Computed values

[r2SCAN+rVV10] EuK₂Br₄ (space group No. 55): valence-band separation E_v1 − E_v2 within the VBM spin channel = 0.00 eV
[DFT (r2SCAN)] LiCuPa2S5 (space group Cmc21): valence-band separation E_v1 − E_v2 within the VBM spin channel = 0.00 eV
[DFT (r2SCAN)] Cu₂CaF₉ (space group No. 150): valence-band separation E_v1 − E_v2 within the VBM spin channel = 0.05 eV
[r2SCAN+U+rVV10] FeTl₂Cl₄ (space group No. 4): valence-band separation E_v1 − E_v2 within the VBM spin channel = 0.77 eV
[r2SCAN+U] Ni₂SrTeO₆ (space group No. 146): valence-band separation E_v1 − E_v2 within the VBM spin channel = 0.00 eV
[r2SCAN+rVV10] UBi₃Rb₃Se₈ (space group No. 166): valence-band separation E_v1 − E_v2 within the VBM spin channel = 0.00 eV
[r2SCAN+rVV10] OsRb₂Cl₆ (space group No. 139): valence-band separation E_v1 − E_v2 within the VBM spin channel = 0.47 eV
[DFT (r2SCAN)] Ti₂CrTl₂S₆ (space group No. 2): valence-band separation E_v1 − E_v2 within the VBM spin channel = 0.60 eV